First-principles data

When the point defect Ga(Zn) in cubic ordered Mg0.75Zn0.25O (P-43m) (substituted fraction x = 1/4) is calculated with DFT-HSE06 (remark: doubtful: it includes the strain energy of another functional's geometry), the substitution energy is 1.0 eV.
When the (10-11) face of hexagonal MnSn intermetallic (P6/mmm) (slab thickness = 4.2 Å) is calculated with optB86b-vdW, the net magnetic moment μ is 1.8 μB/atom.
We ran N12-SX on the (0 1 0) orthorhombic Bi2S2Se surface (Immm) (slab thickness = 8.3 Å) and found that its CBM depth below vacuum is 4.2 eV.
When SrAgAuSiTe3Se (P1) is calculated with DFT-HSE06, the calculated band gap is 1.2 eV.
We ran SevenNet-l3i5 (machine-learned potential) on the (1 0 0) face of monoclinic Rb2BaSn2Se4 (rubidium barium tin selenide) (C2/m) (slab thickness = 8.1 Å) and found that its γ_surf is 0.1 J m-2.
We ran PET-MAD-S 1.6 (machine-learned potential) on trigonal Sc2GaF9 (scandium gallium fluoride) (P-3m1) and found that its atomic volume is 15 Å^3/atom.
We ran DFT-PBEsol on the (10-10) face of rhombohedral Sc4Pd2AuGa intermetallic (R-3m) (slab thickness = 6.7 Å) and found that its γ_surf is 1.5 J m-2.
We ran rev-vdW-DF2 on the (10-10) surface of Sc2Ir3Ga (P-3m1) (7.6 Å film) and found that its DOS within ~0.2 eV of EF is 0.593 states/eV per atom.
We ran DFT-HSE06 on the (110) surface of Ti6C3O2 (C2/m) (8.7 Å film) and found that its work function is 3.1 eV.
We ran DFT-PBEsol on the neutral point defect V(Ga) (site 4 of 6) in trigonal Ga6Al2N7P (P3m1) (48-site supercell) and found that its DOS within ~0.4 eV of EF is 0.135 states/eV per atom.
We ran DFT-HSE06 on the neutral point defect V(N) (site 5 of 7) in monoclinic InGa7N7As (Pm) (32-atom supercell, referenced to the pure elements) (remark: doubtful: it includes the strain energy of another functional's geometry) and found that its ΔEf is 3.5 eV.
When the point defect Ni(Pd) (12-fold site) in tetragonal YPd5Si (yttrium palladium silicide) (P4/mmm) (substituted fraction x = 1/20) is calculated with AM05 (remark: doubtful: it includes the strain energy of another functional's geometry), the substitution energy is 1.1 eV.
We ran r2SCAN-L on the neutral point defect V(Sr) (9-fold site) in orthorhombic Sr5Au2Ga intermetallic (Fmmm) (32-site supercell) and found that its DOS within ~0.4 eV of EF is 0.736 states/eV per atom.
We ran r2SCAN+D3(BJ)-ATM on the neutral point defect He(i) in orthorhombic SnGa2O4 (tin gallium oxide) (Ama2) (42-atom supercell, referenced to the pure elements) and found that its ΔEf is 0.3 eV.
When cubic Fr2WF6 (francium tungsten fluoride) (Fm-3m) is calculated with TM (remark: doubtful: the average over energy may be far from the value at the Fermi level itself, and can even change the other way), the DOS within ~0.4 eV of EF is 0.934 states/eV per atom.
When the (1 0 0) trirutile nickel tantalate surface (slab thickness = 7.1 Å) is calculated with DFT-r2SCAN, the γ_surf is 1.4 J m-2.